Crystal & Symmetry & System & Theory & Remark & Common logarithm of the vacancy content per matrix atom that puts half of the B in B–vacancy complexes at 100 °C & Common logarithm of the vacancy content per matrix atom that puts half of the B in B–vacancy complexes at 400 °C & Common logarithm of the vacancy content per matrix atom that puts half of the B in B–vacancy complexes at 800 °C \\
\hline
MoP & No. 187 & bound B–vacancy pair, with the vacancy on the Mo site, & r2SCAN & not checked against measurements & -12.2 & -7.2 & -4.9 \\